Calculated properties

| compound | symmetry | system | theory | volume [Å³/atom] |
|---|---|---|---|---|
| Ti$_{2}$TaMo$_{3}$ | Pm | - | DFT (PBEsol) | 15.8 |
| InB$_{4}$AsSb$_{4}$ | R3m | - | DFT (PBEsol) | 19.7 |
| Ti$_{2}$Rh | I4/mmm | -1% (100) biaxial strain | DFT (PBEsol) | 14.7 |
| Pb2HgSe2Te | P-3m1 | - | DFT-LDA | 27.2 |
| PbGeSi2O8 | Immm | - | r2SCAN meta-GGA | 9.6 |
| Nb$_{2}$Co$_{2}$GaSb | I$\bar{4}$2d | - | DFT (PBEsol) | 16.1 |
| ZnAl$_{2}$SiN$_{4}$ | I$\bar{4}$2m | - | r2SCAN meta-GGA | 10.3 |
| TiW3 | P4/mmm | - | AM05 | 15.6 |
| LaYH$_{4}$ | P4/mmm | superlattice with a 1 + 1 repeat | vdW-DF-C09 | 13.0 |
| La$_{2}$Au$_{2}$S$_{5}$O | P1 | - | DFT (PBEsol) | 21.9 |
| NaLiZnSiSe4 | Pc | - | HSE06 hybrid DFT | 25.1 |
| ScHfIr$_{2}$ | P4/mmm | - | MS1 | 16.9 |
| C3BrN | P21/m | at 3 GPa | rVV10 | 15.6 |
| Ca$_{4}$MgAg | P4/mmm | - | DFT-LDA | 29.5 |
| BaAgSn | P6$_{3}$/mmc | - | SOGGA | 30.9 |
| ordered CdS$_{0.5}$Se$_{0.5}$ | R3m | +1.5% (0001) biaxial strain | MS1 | 27.9 |